GGA-PBEsol predicts that CaZrO3 (calcium zirconium oxide) (space group R3c, no. 161) (temperature: 300) has a κ_L in the highest-conductivity direction (BTE, PBEsol, 300 K) of 8.16 W/(m·K), an average lattice thermal conductivity of the isotopically pure crystal at room temperature (BTE, PBEsol) of 8.11 W/(m·K), a four-phonon scattering fraction for heat-carrying phonons at room temperature (BTE, PBEsol) of 5 % and a phonon mean free path at 50% cumulative lattice thermal conductivity at room temperature (BTE, PBEsol) of 42.2 nm.
GGA-PBEsol predicts that CeTh2O6 (space group I4/mmm) (temperature: 300) has a κ_L in the highest-conductivity direction (BTE, PBEsol, 300 K) of 11.64 W/(m·K), a lowest directional κ_L at room temperature from the PBEsol phonon Boltzmann transport equation of 8.42 W/(m·K), a ratio of κ_ph in the most conductive direction to that in the least conductive (300 K, Boltzmann equation, PBEsol) of 1.38, an average lattice thermal conductivity of the isotopically pure crystal at room temperature (BTE, PBEsol) of 10.57 W/(m·K), a mean frequency-normalised phonon broadening at room temperature from Boltzmann transport with the PBEsol functional of 2.1 % and a relative contribution of phonon coherences to the lattice thermal conductivity at room temperature (BTE, PBEsol) of 6 %.
GGA-PBEsol gives ScGaO3 (space group C2/m) (temperature: 300) a κ_L in the highest-conductivity direction (BTE, PBEsol, 300 K) of 27.97 W/(m·K), a lowest directional κ_L at room temperature from the PBEsol phonon Boltzmann transport equation of 13.67 W/(m·K), a ratio of κ_ph in the most conductive direction to that in the least conductive (300 K, Boltzmann equation, PBEsol) of 2.05, an average lattice thermal conductivity of the isotopically pure crystal at room temperature (BTE, PBEsol) of 19.14 W/(m·K), a mean frequency-normalised phonon broadening at room temperature from Boltzmann transport with the PBEsol functional of 1.1 % and a phonon mean free path at 50% cumulative lattice thermal conductivity at room temperature (BTE, PBEsol) of 54.6 nm.
GGA-PBEsol gives wolframite-type ScTaO4 (space group P2/c) (temperature: 300) a κ_L in the highest-conductivity direction (BTE, PBEsol, 300 K) of 10.77 W/(m·K), an average lattice thermal conductivity of the isotopically pure crystal at room temperature (BTE, PBEsol) of 8.54 W/(m·K), a four-phonon scattering fraction for heat-carrying phonons at room temperature (BTE, PBEsol) of 4 %, a phonon mean free path at 50% cumulative lattice thermal conductivity at room temperature (BTE, PBEsol) of 38.0 nm, a κ_L along a at room temperature (PBEsol, phonon BTE) of 8.59 W/(m·K) and a lattice thermal conductivity along the b axis at room temperature from the Boltzmann transport equation with PBEsol of 6.31 W/(m·K).
GGA-PBEsol predicts that B2RaS4 (space group I4, no. 79) (temperature: 300) has a κ_L in the highest-conductivity direction (BTE, PBEsol, 300 K) of 17.44 W/(m·K), a lowest directional κ_L at room temperature from the PBEsol phonon Boltzmann transport equation of 1.97 W/(m·K), a ratio of κ_ph in the most conductive direction to that in the least conductive (300 K, Boltzmann equation, PBEsol) of 8.85, an average lattice thermal conductivity of the isotopically pure crystal at room temperature (BTE, PBEsol) of 7.33 W/(m·K), a mean frequency-normalised phonon broadening at room temperature from Boltzmann transport with the PBEsol functional of 1.9 % and a relative contribution of phonon coherences to the lattice thermal conductivity at room temperature (BTE, PBEsol) of 3 %.